Simulation summary

dried amorphous SiO2 with 1.4 × 10¹⁴ free OH/cm² and strained, exposed surface Si, MoCl5 adsorbed on a full inhibitor layer of aniline (bound by aniline → C6H6N* + H*; 1.4 per nm²), slab cell with a surface area of 1.45 nm²; r2SCAN+rVV10 (remark: one patch of a glass that a learned potential made; the slab has a lower form); d_min(Cl_molecule–H_inhibitor) 2.34 Å; closest Mo···O contact, Mo of the molecule to O of the surface 2.29 Å; vertical distance of the precursor's Mo above the undisturbed layer's highest heavy atom 0.5 Å; Bader charge of the adsorbate -0.32 e
amorphous Al2O3 surface bearing 7.2 OH groups per nm², MoCl5 adsorbed on a full inhibitor layer of dichlorodimethylsilane (bound by SiMe2Cl2 + H* → SiC2H6Cl* + HCl; 3.6 per nm²), slab cell with a surface area of 1.11 nm²; r2SCAN+rVV10 (remark: one patch of a glass that a learned potential made; the slab has a lower form); d_min(Cl_molecule–H_inhibitor) 2.71 Å; vertical distance of the precursor's Mo above the undisturbed layer's highest heavy atom 2.6 Å; Bader charge of the adsorbate -0.02 e